LAK on r2SCAN geometries predicts that an O atom (bonded to 3 Ga; 2.82 Å from the defect) at an O vacancy holding one H (charge +1; as H on metal; the missing O was bonded to 3 Ga; nearest metals Ga at 1.7 Å, Ga at 2.1 Å, Ga at 2.3 Å, Ga at 3.3 Å and Ga at 3.3 Å) in a-Ga2O3 (remark: such values missed their lab check; a learned potential made the glass) has a quadrupole coupling C_Q of ¹⁷O of 5.76 MHz.

r2SCAN ΔSCF gives indium-site molybdenum adjacent to indium-site zinc in bixbyite diindium trioxide (space group Ia-3) (charge +2, on the In site with 6 O at 2.13 to 2.23 Å, atom: O with 1 Mo at 1.81 Å and 2 In at 2.38 Å, 1.8 Å from the defect) (remark: such values missed their lab check) a core-level O 1s binding-energy shift (relative to the perfect crystal) of 1.55 eV, an initial-state part of the O 1s shift (relative to the perfect crystal) of 1.93 eV and a final-state (screening) part of the O 1s shift (relative to the perfect crystal) of -0.38 eV.

LAK on r2SCAN geometries predicts that a Zn atom (bonded to 5 O; 2.50 Å from the defect) at an O vacancy holding two H (charge +2; as one H on metal and a hydroxyl; the missing O was bonded to 2 Ga and 2 Zn; nearest metals Zn at 1.5 Å, Ga at 1.9 Å, Zn at 2.2 Å, Ga at 2.3 Å and Ga at 3.3 Å) in amorphous mixed oxide of indium, gallium and zinc in the atomic proportions 1:3:2 (remark: such values missed their lab check; a learned potential made the glass) has a quadrupole coupling C_Q of ⁶⁷Zn of -15.1 MHz.

r2SCAN+rVV10 gives the reaction O-H* + SiH(NMe2)3 → O-SiH(NMe2)2* + HNMe2 (first ligand exchange) on hydroxylated monoclinic HfO2(-111), with 2.3 terminal OH, 2.3 bridging OH and 2.3 H2O per nm² (1.31 nm² cell) (remark: not checked against measurements) an adsorption energy before reaction (negative if bound) of -0.91 eV, a reaction energy (from the separated reactants to the separated products) of -1.01 eV, a reaction energy (from the separated reactants to the separated products, at the best site found) of -1.42 eV, a reaction energy (from the separated reactants to the adsorbed products, before desorption) of -1.59 eV and a desorption energy of the gaseous product of 0.58 eV.

binary-encounter-Bethe (BEB) theory on G0W0 levels//ωB97X-D3(BJ) predicts that gaseous RhCp(CO)(thf) (name: carbonyl(cyclopentadienyl)(tetrahydrofuran)rhodium) (remark: not checked against measurements) has a peak total electron-impact ionization cross section of 36.4 Å² and an electron energy at the peak of the ionization cross section of 75 eV.

r2SCAN+rVV10//rev-vdW-DF2 predicts that the reaction Ru(CH2CHCHCH2)(PhEt)* + O* → Ru(cyclo[C(CHCH3)CHCHCHCHCH])(CH2CHCHCH2)* + OH* on Ru(0001) precovered with 7.5 O per nm² (1.59 nm² cell, PhEt: ethylbenzene) (remark: the same calculation in rev-vdW-DF2 missed its lab check on clean surfaces' barriers; an adsorbate's ring lies on the surface, and has nearly left its metal; an adsorbed state may be short-lived; the barrier may be far too high, as the path may not begin at the reactant's lowest pose; the barrier may be too low, as DFT didn't follow the whole path) has an activation barrier from the separately adsorbed reactants of 1.20 eV.

r2SCAN-D4//ωB97X-D3(BJ) gives the reactant-side complex (gas-phase protolysis, GaClF2 + HCl → GaCl2F + HF) (singlet spin state) (remark: not checked against measurements) an enthalpy at 298 K relative to the separated reactants of -44.6 kJ/mol.

rev-vdW-DF2 predicts that the reaction SiHBr3* → SiBr3* + H* on Si-terminated Mo5Si3(110) (remark: this method missed its lab check; the saddle is mainly another motion than the bond's breaking) has an activation barrier from the adsorbed reactant of 0.07 eV and an energy of the transition state relative to the gas-phase reactant of -0.45 eV.